First-principles data

The reaction B-O-H* + AlMe3 → B-O-AlMe2* + CH4 (next cycle's ligand exchange; following O-H* + BCl3 → O-BCl2* + HCl and then O-BCl2* + H2O → O-BCl(OH)* + HCl and then O-BCl(OH)* + H2O → O-B(OH)2* + HCl; the grafted B is bonded to one O of the surface) on α-cristobalite SiO2(101) surface with 4.9 single silanol groups/nm² (1.63 nm² surface cell) was studied in HSE06-D3(BJ)//r2SCAN+rVV10 (remark: other bonds change too), where its computed energy gap of the reacted thin slab including surface states once any gaseous product has left equals 5.56 eV, its ε_HOMO of the product slab relative to the vacuum level after removal of any volatile product equals -7.02 eV and its E_LUMO − E_vac of the slab after reaction, with any gaseous byproduct removed equals -1.45 eV.